Calculated properties

At the HSE06 hybrid DFT level, Zn$_4$Mg$_4$Te$_3$Se$_5$ in #1 shows a volume of 27.0 Å³/atom. According to r2SCAN+D3(BJ), BiNiZr in #51 has a volume of 21.9 Å³/atom. At the GGA-PBEsol level, ZnCaBa in #123 shows a volume of 34.4 Å³/atom. According to HISS+SOC, ZrCo$_2$Ge$_2$ in #69 has a volume of 14.0 Å³/atom. According to r2SCAN meta-GGA, Hg$_2$BeCdTe$_4$ in #121 has a volume of 31.7 Å³/atom. According to MACE-MPA-0 (machine-learned potential), NiGaV$_6$ in #200 has a volume of 13.1 Å³/atom. According to GGA-PBEsol, Sn$_4$AgRh$_2$ in #166 has a volume of 20.8 Å³/atom. According to r2SCAN meta-GGA, Sn$_8$Pd$_7$ in #10 has a volume of 20.1 Å³/atom. At the GGA-PBEsol level, W$_4$TaZr in #186 shows a volume of 17.6 Å³/atom. At the r2SCAN meta-GGA level, Sn$_4$PdNi$_2$ in #1 shows a volume of 18.7 Å³/atom. At the PET-OMAD-S (machine-learned potential) level, Cu$_5$HfSc$_4$ in #123 shows a volume of 16.5 Å³/atom. According to r2SCAN+rVV10, Ni$_6$Rh$_6$Ir$_2$WMo in #121 has a volume of 12.8 Å³/atom. According to GGA-PBEsol, Cd$_2$PbSeTe$_2$ in #8 has a volume of 35.3 Å³/atom. According to PET-MAD-S 1.6 (machine-learned potential), LiNaB$_{12}$C$_2$ in #6 has a volume of 7.7 Å³/atom. According to HSE06 hybrid DFT, Nb$_2$TaGe$_6$ in #21 has a volume of 16.0 Å³/atom. At the r2SCAN meta-GGA level, ordered NbW$_{0.5}$Mo$_{0.5}$ in #225 shows a volume of 16.8 Å³/atom.